Calculated properties

orthorhombic LiMgIrO4 (Imma)
functional: r2SCAN meta-GGA
d_NN(Ir–O): 1.91 Å
d_NN(Li–O): 2.00 Å
d_NN(Mg–O): 2.07 Å

tetragonal ScTi2Co3 (P4/mmm)
functional: r2SCAN meta-GGA
remark: metallic, and in good metals electrons carry most of the heat
bulk/shear modulus ratio: 1.65
longitudinal speed of sound: 6.38 km/s
transverse sound velocity: 3.70 km/s
mean sound speed: 4.10 km/s
Debye temperature: 506 K
lower limit of lattice thermal conductivity: 1.3 W/m·K

tetragonal Ca3Ag2Sn (P4/mmm)
functional: r2SCAN meta-GGA
interband imaginary permittivity ε″ at 0.5 eV: 44
interband imaginary permittivity ε″ at 0.75 eV: 14
interband imaginary permittivity ε″ at 1 eV: 11
interband imaginary permittivity ε″ at 1.25 eV: 18
interband imaginary permittivity ε″ at 1.5 eV: 15
interband imaginary permittivity ε″ at 2 eV: 8.8

orthorhombic La2Te2S (Cmc21)
functional: r2SCAN+rVV10
average Bader charge of La: 1.81 e
average Bader charge of Te: -1.18 e
average Bader charge of S: -1.26 e

monoclinic EuCO2Cl (C2/m), europium-151 Mössbauer spectra
functional: r2SCAN meta-GGA
Eu Mössbauer shift δ (w.r.t. EuF3): -12.2 mm/s
signed quadrupole coupling constant (QCC) of Eu: -6.00 mm/s
V_zz(Eu): -4.78 ×10²¹ V/m²
η of the EFG at Eu: 0.48

rhombohedral Zr2TaFe8Al (R3m)
functional: r2SCAN meta-GGA
N_4d(E_F) of Zr in states/(eV·Zr atom): 0.40
N_5d(E_F) of Ta in states/(eV·Ta atom): 0.63
N_3d(E_F) of Fe in states/(eV·Fe atom): 0.47
N_3p(E_F) of Al in states/(eV·Al atom): 0.33

tetragonal ordered K2Se0.8S0.2 (I4/m)
functional: r2SCAN+SOC
spin splitting of the valence band: 0.00 meV
valence-band spin-splitting coefficient α: 0.00 eV Å
conduction band spin-splitting energy: 0.00 meV
conduction-band spin-splitting constant α: 0.00 eV Å

monoclinic SrGa2Al3 (C2/m)
functional: r2SCAN meta-GGA
width of the hyperbolic frequency range: 0.00 eV
mean ε2 over 800–2500 nm (interband only, no Drude term): 46

monoclinic Rh3PtGe4 (Pm)
functional: r2SCAN meta-GGA
average volume per atom: 15 A^3/atom

triclinic FeCo3 (P-1)
functional: r2SCAN meta-GGA
log-log slope of magnetic moment versus volume: 0.38
bulk modulus −V(∂P/∂V): 204 GPa

orthorhombic ScHf3Co2 (Pmc21)
functional: r2SCAN meta-GGA
reflectance at 450 nm: 50 %
reflectance at 550 nm: 49 %
reflectance at 633 nm: 52 %
reflectance at 650 nm: 52 %

Rb2Pu3O8(TeO3)2 (P-1)
functional: r2SCAN meta-GGA
hole effective density of states (Nv) at room temperature: 3.7e+20 cm^-3
energy separation to the next valence band of the same spin: 0.22 eV
energy offset to the valence-band maximum of the other spin channel: 0.26 eV